When a (1 0 0)-oriented surface of Sn2Ni3Sb [Cmcm] (11.8-Å-thick slab) is calculated with EV93, the electronic density of states near the Fermi level (within about 0.2 eV) is 0.626 states/eV per atom. We ran HSE06 on ZnAuLaCa [F-43m] and found that its electronic density of states near the Fermi level (within about 0.2 eV) is 0.581 states/eV per atom and its avg. Fermi velocity vF is 4.764 10⁵ m/s. When MoV2CrN4 [P3m1] is calculated with LDA, the electronic density of states near the Fermi level (within about 0.2 eV) is 0.441 states/eV per atom. When the (100) surface of Nb8Mo [I4/mmm] (9.8 Å film) is calculated with r2SCAN, the electronic density of states near the Fermi level (within about 0.2 eV) is 1.074 states/eV per atom. When a (11-20)-oriented surface of Zn2Au2CaSr [P-3m1] (4.5-Å-thick slab) is calculated with HSE12s, the electronic density of states near the Fermi level (within about 0.2 eV) is 0.621 states/eV per atom. We ran r2SCAN+SOC on a (0 0 1)-oriented surface of PdSbF6 [Fm-3m] (4.2-Å-thick slab) and found that its electronic density of states near the Fermi level (within about 0.2 eV) is 0.628 states/eV per atom. When a (1 0 0)-oriented surface of ThCr2Si2-type Co2SrSi2 [I4/mmm] (3.9-Å-thick slab) is calculated with mBEEF, the electronic density of states near the Fermi level (within about 0.2 eV) is 1.003 states/eV per atom. We ran r2SCAN on a (1 0 1)-oriented surface of AlRh5Ti4 [P4/mmm] (11.5-Å-thick slab) and found that its electronic density of states near the Fermi level (within about 0.2 eV) is 0.661 states/eV per atom. We ran optB86b-vdW on the (110) surface of Co2ZnGe [P4/mmm] (10.0 Å film) and found that its electronic density of states near the Fermi level (within about 0.2 eV) is 0.733 states/eV per atom. When CuIn2Sn2 [C2/c] is calculated with HSE06, the electronic density of states near the Fermi level (within about 0.2 eV) is 0.339 states/eV per atom. We ran vdW-DF on a (1 0 0)-oriented surface of SnNi2Zr2 [P4_2/mnm] (14.0-Å-thick slab) and found that its electronic density of states near the Fermi level (within about 0.2 eV) is 0.719 states/eV per atom. When a (1 1 0)-oriented surface of Pd2Pt3 [I4/mmm] (5.8-Å-thick slab) is calculated with HSE06, the electronic density of states near the Fermi level (within about 0.2 eV) is 0.988 states/eV per atom. When a (1 1 0)-oriented surface of Ag5SF4 [I4/m] (11.0-Å-thick slab) is calculated with PBEsol, the electronic density of states near the Fermi level (within about 0.2 eV) is 0.447 states/eV per atom. We ran r2SCAN+D3(BJ) on a 2D sheet of Co2AsTe2 [P6_3/mmc] (4-layer) and found that its electronic density of states near the Fermi level (within about 0.2 eV) is 0.458 states/eV per atom. We ran HSE06 on LiNbO3-type ReLiO3 and found that its electronic density of states near the Fermi level (within about 0.2 eV) is 0.374 states/eV per atom. When a (0 1 0)-oriented surface of Ni3Te2Se4 [C2/m] (3.7-Å-thick slab) is calculated with HSE03, the electronic density of states near the Fermi level (within about 0.2 eV) is 0.538 states/eV per atom.